Computed values

Compound & Space group & Method & Result & measured \\
\hline
K₇Au₂O₃I₃ & Amm2, no. 38 & r2SCAN & formation energy -1.3 eV/atom & - \\
ramsdellite titanium(IV) oxide & Pnma, no. 62 & HSE06 & calculated least direct gap 4.28 eV; density 3.89 g/cm³; energy above competing phases 62 meV/atom & density 3.87 g/cm³ (TiO2-R (ramsdellite)); TiO2 (anatase, I41/amd): smallest direct gap 3.5 eV \\